r2SCAN run on rock-salt uranium arsenide (remark: doubtful) finished: B0 = 68 GPa; vs measured: bulk modulus 100.7 GPa (6-coordinated)
r²SCAN+D3(BJ) run on xenon (P63/mmc, hexagonal), at 1.5 GPa finished: wavenumber of the lowest-lying optical phonon at the Brillouin zone centre (negative if imaginary) = 32.39 cm-1
PET-MAD-S 1.6+D3(BJ) (machine-learned potential) run on AsFCl2 (Cm, monoclinic) (remark: doubtful: it relaxed to a cell whose proportions differ from the given one's by over 8%) finished: enthalpy of formation = -1.32 eV per atom
revTPSS run on CuCdAlO3 (Cm, monoclinic) finished: calculated band gap Eg = 0.00 eV
r2SCAN run on FeNi9Cu2 (P4/mmm, tetragonal), +2.4% uniaxial strain along [001] finished: calculated band gap Eg = 0.00 eV
MS2 run on Ta2MoO8 (Cmm2) finished: volume per atom = 13.8 Å³ per atom
PBEsol run on Mg3RuPd2InGa2 (Amm2, orthorhombic) finished: volume per atom = 16.7 Å³ per atom
PBEsol+DMFT run on MoAu5 (P-62m, hexagonal) finished: largest local d moment surviving at long times in the paramagnet = 1.144 Bohr magnetons, largest instantaneous d-shell moment m_inst = 2.191 Bohr magnetons, QP mass enhancement = 1.992
r²SCAN+rVV10 run on C26H34N4 (P-1, triclinic), at 3 GPa finished: electron band mass = 1.75 m₀
MACE-MPA-0 (machine-learned potential) run on LaPtPdIn (P63mc, hexagonal) finished: wavenumber of the lowest-lying optical phonon at the Brillouin zone centre (negative if imaginary) = 44.23 cm-1
LDA run on BaAlBr6 (Fm-3m) finished: volume per atom = 42.3 Å³ per atom
PBEsol run on SrIrIn (Pnma, orthorhombic) finished: wavenumber of the lowest-lying optical phonon at the Brillouin zone centre (negative if imaginary) = 53.74 cm-1
MS-B86bl run on Sc3RuIr2Ga3 (P-62m, hexagonal) (remark: doubtful) finished: average DOS within approximately ±0.2 eV of the Fermi level = 0.749 states/eV per atom
OFR2 run on CeAuOS (Cmme, orthorhombic), +1.8% shear strain between [010] and [001] (remark: doubtful: the run may have ended in a false, metastable or unconverged electronic or spin state) finished: average DOS within approximately ±0.2 eV of the Fermi level = 1.085 states/eV per atom, spin polarisation near the Fermi level = 86.09 %, highest spin magnetic moment among all atomic sites = 0.788 Bohr magnetons
r2SCAN run on VAu (P4/mmm, tetragonal) finished: ρ = 13.53 g/cm3, longest Au–X distance (X = first-shell neighbor) = 2.813 Å
PBEsol run on MnAu3Ga (P21/m, monoclinic), spins alternating (010) planes finished: average DOS within approximately ±0.2 eV of the Fermi level = 0.343 states/eV per atom, highest spin magnetic moment among all atomic sites = 3.913 Bohr magnetons, total energy relative to the ferromagnetically initialized calculation = 16.86 meV per Mn atom
LAK run on CoFeBi2O8 (Cmmm, orthorhombic), at 3 GPa finished: magnetization M = 0.43 μ_B/atom
PBEsol run on Ru4IrCu3Al8 (Amm2) finished: average DOS within approximately ±0.4 eV of the Fermi level = 0.371 states/eV per atom
PBEsol run on Ru4Pd4Ni (I4/mmm) (remark: doubtful: two programs disagree under PBEsol) finished: Im(ñ) at 589 nm = 5.827
MACE-MPA-0 (machine-learned potential) run on VMnFeMg (F-43m) finished: wavenumber of the lowest-lying optical phonon at the Brillouin zone centre (negative if imaginary) = 159.2 cm-1
r2SCAN run on Sn3S4Se2, isolated sheet, +3% biaxial strain in its plane finished: E_vac − E_CBM = 5.33 eV
rev-vdW-DF2 run on GaSCl (Amm2, orthorhombic) finished: volume per atom = 26.2 Å³ per atom
PBEsol run on NiSnBiSb (Pm, monoclinic) finished: volume per atom = 28.7 Å³ per atom
LAK run on C7H8N4Te (P21, monoclinic), -3% biaxial strain in the (010) plane, other dimensions held (remark: doubtful) finished: harmonic mean of the directional hole effective masses = 6.469 m₀